At the r²SCAN level, MoReS$_2$Se$_2$ (P$\bar{6}$m2) shows a density of states within about 0.2 eV of the Fermi energy of 0.339 states/eV per atom, a spin polarisation in the vicinity of the Fermi level of 55.22 % and a largest atomic spin magnetic moment of 0.645 μ_B.

At the r²SCAN level, CuO (P4$_2$/mmc) shows a density of states within about 0.2 eV of the Fermi energy of 0.547 states/eV per atom and an average Fermi velocity of 2.996 10⁵ m/s.

According to LDA, RuNiSi$_4$ (R$\bar{3}$m) (at 7.5 gigapascals) has a density of states within about 0.2 eV of the Fermi energy of 0.331 states/eV per atom.

At the PBE level, AgSn (P3m1) (remark: doubtful: it relaxed to a cell whose proportions differ from the given one's by over 8%) shows a density of states within about 0.2 eV of the Fermi energy of 0.479 states/eV per atom and an average Fermi velocity of 7.805 10⁵ m/s.

According to PBE, CuTe (F-43m) has a density of states within about 0.2 eV of the Fermi energy of 0.798 states/eV per atom and an average Fermi velocity of 5.853 10⁵ m/s.

According to vdW-DF, RuNiTi$_2$ (P4/mmm) (at 6 gigapascals) has a density of states within about 0.2 eV of the Fermi energy of 1.014 states/eV per atom.

According to PBEsol, a 2D sheet of VSeTe (uniaxial strain ε$_{yy}$ = +0.75%, y in-plane and ⊥ shortest lattice vector) has a density of states within about 0.2 eV of the Fermi energy of 0.408 states/eV per atom, a spin polarisation in the vicinity of the Fermi level of -13.45 %, a largest atomic spin magnetic moment of 0.780 μ_B, an E(ε) − E(0) of 0.368 meV atom⁻¹ and a uniaxial stress (tension positive) of 0.518 N/m.

At the vdW-DF-C09 level, BaPd$_2$Sb$_2$ (P4/mmm) (lattice parameters set to BaPd$_2$As$_2$ values) shows a density of states within about 0.2 eV of the Fermi energy of 0.271 states/eV per atom.

At the LDA (VWN) level, Cr3C2N (P-62m) (+1.6% biaxial strain in the (0001) plane, other dimensions held) (remark: doubtful) shows a density of states within about 0.2 eV of the Fermi energy of 0.410 states/eV per atom.

At the PBE level, W$_5$Mo$_2$ (Fmmm) (+0.75% (100) biaxial strain) shows a density of states within about 0.2 eV of the Fermi energy of 0.500 states/eV per atom, an E(ε) − E(0) of 3.249 meV atom⁻¹ and an average in-plane stress (tensile positive) of 4.269 GPa.

According to PBE, IrZrP$_2$ (P4/nmm) has a density of states within about 0.2 eV of the Fermi energy of 0.436 states/eV per atom, a second-order elastic constant C$_{11}$ of 192.8 GPa, a second-order elastic constant C$_{12}$ of 205.4 GPa, a second-order elastic constant C$_{13}$ of 96.59 GPa, a second-order elastic constant C$_{33}$ of 254.4 GPa and a second-order elastic constant C$_{44}$ of 72.52 GPa.

At the r²SCAN level, TaNb4C5 (R-3m) shows a density of states within about 0.2 eV of the Fermi energy of 0.370 states/eV per atom.

At the AM05 level, half-Heusler MgCuSb (F$\bar{4}$3m) (-0.75% (001) biaxial strain) shows a density of states within about 0.2 eV of the Fermi energy of 0.139 states/eV per atom, an E(ε) − E(0) of 0.869 meV atom⁻¹ and an average in-plane stress (tensile positive) of -0.927 GPa.

According to LDA, Pt$_3$IrGe$_2$Si$_2$ (Pm) (+1.5% (010) biaxial strain) has a density of states within about 0.2 eV of the Fermi energy of 0.254 states/eV per atom.

According to PBE, IrRhCo$_2$ (R$\bar{3}$m) has a density of states within about 0.2 eV of the Fermi energy of 1.441 states/eV per atom, an average Fermi velocity of 3.514 10⁵ m/s, a spin polarisation in the vicinity of the Fermi level of -13.55 % and a largest atomic spin magnetic moment of 1.569 μ_B.

At the PBE level, HgMnTe$_2$ (P$\bar{3}$m1) shows a density of states within about 0.2 eV of the Fermi energy of 0.493 states/eV per atom, an average Fermi velocity of 3.695 10⁵ m/s, a spin polarisation in the vicinity of the Fermi level of -17.70 % and a largest atomic spin magnetic moment of 2.727 μ_B.